First-principles data

r2SCAN meta-GGA gives orthorhombic Y3Zn2Al9 [Immm] a mean Bader basin volume V_Bader of Y of 16.6 Å3, a mean Bader basin volume V_Bader of Zn of 20.5 Å3 and a mean Bader basin volume V_Bader of Al of 19.3 Å3. r²SCAN+rVV10 predicts that Sr3Zn2Bi4 [C2/m] has a mean Bader basin volume V_Bader of Sr of 21.5 Å3, a mean Bader basin volume V_Bader of Zn of 20.2 Å3 and a mean Bader basin volume V_Bader of Bi of 44.2 Å3. r2SCAN meta-GGA predicts that GaNb4Se8 [F-43m] has a mean Bader basin volume V_Bader of Ga of 15.0 Å3, a mean Bader basin volume V_Bader of Nb of 14.3 Å3 and a mean Bader basin volume V_Bader of Se of 27.1 Å3. r2SCAN meta-GGA gives Mg2O(SO4) [C2/m] a mean Bader basin volume V_Bader of Mg of 5.0 Å3, a mean Bader basin volume V_Bader of S of 3.4 Å3 and a mean Bader basin volume V_Bader of O of 16.7 Å3. r²SCAN+rVV10 gives C5H11ClN4O [P21] a mean Bader basin volume V_Bader of C of 7.4 Å3, a mean Bader basin volume V_Bader of H of 4.9 Å3, a mean Bader basin volume V_Bader of O of 16.0 Å3, a mean Bader basin volume V_Bader of N of 13.1 Å3 and a mean Bader basin volume V_Bader of Cl of 33.4 Å3. r2SCAN meta-GGA predicts that Mg3Al11 [Immm] has a mean Bader basin volume V_Bader of Mg of 7.0 Å3 and a mean Bader basin volume V_Bader of Al of 21.3 Å3. r²SCAN+rVV10 predicts that monoclinic Rb2PbNpS4 [P2/m] has a mean Bader basin volume V_Bader of Rb of 28.1 Å3, a mean Bader basin volume V_Bader of Pb of 25.0 Å3, a mean Bader basin volume V_Bader of Np of 19.8 Å3 and a mean Bader basin volume V_Bader of S of 32.3 Å3. r2SCAN meta-GGA predicts that monoclinic Cs2PaF7 [C2/c] has a mean Bader basin volume V_Bader of Cs of 34.2 Å3, a mean Bader basin volume V_Bader of Pa of 13.9 Å3 and a mean Bader basin volume V_Bader of F of 14.6 Å3. r2SCAN meta-GGA gives monoclinic LiBaBS3 [P2_1/c] a mean Bader basin volume V_Bader of Li of 3.6 Å3, a mean Bader basin volume V_Bader of Ba of 26.7 Å3, a mean Bader basin volume V_Bader of B of 4.4 Å3 and a mean Bader basin volume V_Bader of S of 31.7 Å3. r2SCAN meta-GGA gives TmS [Fm-3m] a mean Bader basin volume V_Bader of Tm of 14.8 Å3 and a mean Bader basin volume V_Bader of S of 24.7 Å3. r²SCAN+rVV10 gives GdPoCl [P4/nmm] a mean Bader basin volume V_Bader of Gd of 18.0 Å3, a mean Bader basin volume V_Bader of Po of 39.8 Å3 and a mean Bader basin volume V_Bader of Cl of 22.9 Å3. r2SCAN meta-GGA predicts that trigonal Cr2C [P-3m1] has a mean Bader basin volume V_Bader of Cr of 10.5 Å3 and a mean Bader basin volume V_Bader of C of 9.4 Å3. r²SCAN+rVV10 gives Ba2MgPd3Sb4 [P-4m2] a mean Bader basin volume V_Bader of Ba of 26.4 Å3, a mean Bader basin volume V_Bader of Mg of 7.1 Å3, a mean Bader basin volume V_Bader of Pd of 23.1 Å3 and a mean Bader basin volume V_Bader of Sb of 30.3 Å3. r2SCAN meta-GGA predicts that scheelite-type NaIO4 has a mean Bader basin volume V_Bader of Na of 8.7 Å3, a mean Bader basin volume V_Bader of I of 11.1 Å3 and a mean Bader basin volume V_Bader of O of 16.0 Å3. r²SCAN+rVV10 predicts that C2H6TeI2 [C2/c] has a mean Bader basin volume V_Bader of C of 12.2 Å3, a mean Bader basin volume V_Bader of H of 7.0 Å3, a mean Bader basin volume V_Bader of Te of 25.4 Å3 and a mean Bader basin volume V_Bader of I of 52.0 Å3. r²SCAN+rVV10 predicts that orthorhombic Hg3Te2S [Cmc2_1] has a mean Bader basin volume V_Bader of Hg of 28.2 Å3, a mean Bader basin volume V_Bader of Te of 38.6 Å3 and a mean Bader basin volume V_Bader of S of 26.6 Å3.